DFT results

Calculations on HfTiSe4 in P-3m1 with PBE+D3(BJ) yield an a-axis lattice constant of 3.609 Å and a c of 11.90 Å.
With r²SCAN, we obtain for TiMoAl6 in C2/m an a-axis lattice constant of 9.236 Å, a b lattice parameter of 3.777 Å and a c of 7.626 Å.
With GGA-PBE, we obtain for NaAuO2 in C2/m, monoclinic (remark: doubtful) a ΔEf of -0.72 eV per atom.
With PBE+D3(BJ), we obtain for MoSeTe in P63mc, hexagonal a harmonic average of the effective mass of holes over crystal directions of 1.085 mₑ.
With GGA-PBE, we obtain for a 2D slab of CeZrO2S2 in R3m, rhombohedral (1-layer slab) (remark: doubtful) a CBM depth below vacuum of 6.93 eV.
With LDA, we obtain for the neutral platinum vacancy (next to 2 Pt, 5 Si and 3 V) in VPt2Si3 in Pmc21, orthorhombic (supercell of 24 atoms) a density of states within about 0.4 eV of the Fermi energy of 0.383 states/eV per atom.
With GGA-PBEsol, we obtain for the zinc blende SiGe(110) surface (film thickness: 15.7 Å, termination: H) an ionization potential (IP) of 4.41 eV.
Calculations on Al5GaP6 in P31m with GGA-PBE yield a mixing energy relative to GaP and AlP in the P63mc structure of 1.511 meV atom⁻¹.